Calculated properties

DFT-r2SCAN run on Ca₃PbSe₄ in R3̄m, #166 finished: electronic permittivity by r2SCAN = 6.32
DFT-r2SCAN run on Cd₅Se₄S in P3m1, #156 finished: electronic permittivity by r2SCAN = 6.19
DFT-r2SCAN run on MgGeTeO6 in P-31c finished: electronic permittivity by r2SCAN = 3.47